r2SCAN+rVV10 run on HfN(110)/Na(110) interface finished: work of separation = 1.57 J/m², work of adhesion (at most twice the metal's surface energy) = 0.53 J/m², contact angle = 0 degrees, spacing = 2.10 Å
r2SCAN+rVV10 run on ThSe(100)/WN(10-10) stack finished: work of separation = 2.12 J/m², shortest distance across = 2.43 Å, contact potential = -2.21 eV
r2SCAN+rVV10 with HSE06 band edges run on P63/mmc Ti(10-10) on P3221 SiO2(01-11) (remark: this method failed a lab check: a barrier's change between two metals on one substrate) finished: electron barrier = 2.18 eV, hole barrier = 5.68 eV [expt.: Ti on SiO2 (amorphous): Schottky barrier for electrons 2.7 eV (film, metal-SiO2-Si(100) tunnel diodes, oxide 2-4 nm, mean value, C-V curves)]
a dielectric-dependent hybrid + SOC run on KTaO3/LaSc0.75Lu0.25O3 heterojunction, coherently strained to (001)-oriented KTaO3 (remark: this method failed a lab check: barrier for electrons) finished: electron barrier from the first layer into the second = 2.712 eV
r²SCAN run on TaCr2/c-BN(001) interface finished: interface energy = 4.08 J/m²
r2SCAN+rVV10 with HSE06 band edges run on Fm-3m CdO(100) on P21/c ZrO2(11-1) finished: valence offset (film less substrate) = 0.44 eV, conduction offset (film less substrate) = -3.88 eV
r2SCAN+rVV10 run on MoB2(10-11)/ScSb(100) stack finished: work of separation = 2.52 J/m², shortest distance across = 2.36 Å, contact potential = 0.11 eV
r2SCAN+rVV10 with dielectric-dependent hybrid r2SCAN band edges run on film of Si(110) on CuGaS2(110) (remark: not checked against measurements) finished: valence offset (film less substrate) = 0.89 eV, conduction offset (film less substrate) = -0.28 eV